Simulation summary

formula	space group	system	method	remark	result
InPdPtZr	F-43m	neutral Pd vacancy (V_Pd), 32-site supercell, all Δμ = 0 relative to the elemental phases	MACE-MPA-0 (machine-learned potential)	-	ΔEf 0.8 eV
SnIn2AgAuCu	Pmm2	-	hybrid DFT (HSE06)	-	mean atomic volume 22 A^3/atom
Mo4W4Ta	-	thin (100)-oriented layer, thickness ≈ 10 Å, indices referred to the ordered cell, Cr substituted for the outermost Mo	hybrid DFT (HSE06)	doubtful: the result may owe much to the strain of another method's geometry	electronic density of states near the Fermi level (within about 0.2 eV) 0.516 states/eV per atom; spin polarization near EF 3.00 %; maximum site-projected spin moment 3.514 Bohr magnetons
Ni3Fe2Mn	C2/m	-	DFT (PBEsol)	doubtful	longitudinal sound speed in the polycrystalline material 6.285 km s⁻¹; polycrystalline shear wave velocity 3.276 km s⁻¹; elastic Debye temperature θD 496.0 K
LaAgGa2	Cmcm	-	DFT (r2SCAN)	-	elastic Debye temperature θD 275.5 K
Ni6TiGe	P4/mmm	neutral Ni vacancy (V_Ni) (next to 4 Ge and 8 Ni), 32-site supercell	DFT (r2SCAN)	-	mean radial shift ⟨Δr⟩ of the defect's first neighbours (negative if inward) -0.022 Å; greatest distance moved by any host atom 0.035 Å
Al6IrLa	P4/mmm	-	PBEsol+SOC	-	electronic density of states near the Fermi level (within about 0.4 eV) 0.337 states/eV per atom
Pt9YCa2	C2/m	substitutional Sr impurity at the Ca site (Sr_Ca), substitution level 1/6	hybrid DFT (HSE06)	-	substitution energy E_sub 0.4 eV
CaGeO3 wollastonite	P-1	Fe substituting for Ge (site 3 of 3), 1 in 6	hybrid DFT (HSE06)	-	theoretical largest spacing between adjacent energy levels near the Fermi level 2.545 eV; theoretical energy gap between occupied and unoccupied states 2.545 eV; net spin magnetic moment per cell 4 Bohr magnetons; maximum site-projected spin moment 3.118 Bohr magnetons
CaCuSn	P-62m	(10-10) surface, 6.4 Å film	optB88-vdW	doubtful: it includes the strain energy of another functional's geometry	surface formation energy 1.1 J m-2
GaAg2SrS4	I-42m	-	DFT (PBEsol)	-	theoretical Eg 0.0 eV
Ir3Ca5O12	P-62m	-	r²SCAN+rVV10	-	electronic density of states near the Fermi level (within about 0.4 eV) 0.493 states/eV per atom